DFT-r2SCAN gives a neutral Vac<sub>Sr</sub> center in BaSrPBr [R3m] (supercell size: 28 atoms, reference: pure elements) an E<sub>form</sub> of 4.80 eV.
r2SCAN+D3(BJ) predicts that a neutral Vac<sub>Te</sub> center (site 5 of 5) in Bi<sub>3</sub>SbSTe<sub>5</sub> [Cm] (supercell size: 30 atoms, reference: pure elements) has an E<sub>form</sub> of 1.85 eV.
DFT-HSE06 gives a neutral Ge-on-Si antisite (next to 3 Ge and 1 Sn) in Si2GeSn [P1] (32-atom cell, from the pure elements) (remark: doubtful: it includes the strain energy of another functional's geometry) an E<sub>form</sub> of -0.12 eV.
MACE-MPA-0 (machine-learned potential) predicts that a neutral H<sub>i</sub> center in Ti-Nb-Zn compound TiNbZn<sub>2</sub> [P4/mmm] (supercell size: 32 atoms, reference: pure elements) has an E<sub>form</sub> of -0.22 eV.
AM05 gives a neutral Vac<sub>Pd</sub> center in Ti-Mo-Pd compound Ti<sub>2</sub>MoPd [Fm-3m] (supercell size: 32 atoms, reference: pure elements) (remark: doubtful: it includes the strain energy of another functional's geometry) an E<sub>form</sub> of 3.82 eV.
r2SCAN+SOC gives a neutral W<sub>i</sub> center in titanium tungsten nitride (Ti<sub>2</sub>W<sub>2</sub>N<sub>3</sub>) [I4/mmm] (supercell size: 35 atoms, reference: pure elements) (remark: doubtful: it includes the strain energy of another functional's geometry) an E<sub>form</sub> of 9.90 eV.
DFT-r2SCAN gives a neutral Si vacancy (site 3 of 7) in Si13C [Imm2] (28-atom cell, C-rich) an E<sub>form</sub> of 4.03 eV.
vdW-DF-C09 predicts that a neutral Ga<sub>i</sub> center in Zr-Au-Ga compound Zr<sub>4</sub>AuGa [P4/mcc] (supercell size: 24 atoms, reference: pure elements) (remark: doubtful: it includes the strain energy of another functional's geometry) has an E<sub>form</sub> of 0.91 eV.
DFT-PBEsol gives a neutral Vac<sub>Ge</sub> center in RuCo<sub>3</sub>Ge<sub>3</sub>Si [R3] (supercell size: 32 atoms, reference: pure elements) an E<sub>form</sub> of 2.07 eV.
r2SCAN+SOC predicts that a neutral Vac<sub>Zr</sub> center in zirconium titanium niobium nitride (Zr<sub>3</sub>TiNb<sub>3</sub>N<sub>8</sub>) [R-3m] (supercell size: 30 atoms, reference: pure elements) (remark: doubtful: it includes the strain energy of another functional's geometry) has an E<sub>form</sub> of 3.49 eV.
DFT-HSE06 predicts that a neutral Ga<sub>i</sub> center in Ca-Au-Ga compound CaAu<sub>6</sub>Ga<sub>2</sub> [P-31m] (supercell size: 27 atoms, reference: pure elements) (remark: doubtful: it includes the strain energy of another functional's geometry) has an E<sub>form</sub> of -0.05 eV.
DFT-r2SCAN gives a neutral Vac<sub>Cd</sub> center (site 2 of 3) in cadmium mercury zinc telluride (Cd<sub>3</sub>Hg<sub>4</sub>ZnTe<sub>8</sub>) [Pm] (supercell size: 32 atoms, reference: pure elements) an E<sub>form</sub> of 2.51 eV.
DFT (LDA) predicts that a neutral Vac<sub>In</sub> center in indium gallium aluminum phosphide (InGa<sub>3</sub>AlP<sub>5</sub>) [P1] (supercell size: 40 atoms, reference: pure elements) (remark: doubtful: it includes the strain energy of another functional's geometry) has an E<sub>form</sub> of 4.16 eV.
DFT-PBEsol predicts that a neutral Mo<sub>W</sub> center in tungsten molybdenum carbide (WMo<sub>2</sub>C<sub>3</sub>) [P-62m] (supercell size: 36 atoms, reference: pure elements) has an E<sub>form</sub> of 0.04 eV.
DFT-r2SCAN gives a neutral H<sub>i</sub> center in calcium rhodium arsenide (CaRh<sub>6</sub>As<sub>4</sub>) [P-6m2] (supercell size: 33 atoms, reference: pure elements) an E<sub>form</sub> of 0.62 eV.
OFR2 gives a neutral Vac<sub>Rh</sub> center in Hf-Rh-Al compound HfRh<sub>2</sub>Al<sub>5</sub> [I4/mmm] (supercell size: 40 atoms, reference: pure elements) (remark: doubtful: it includes the strain energy of another functional's geometry) an E<sub>form</sub> of 2.01 eV.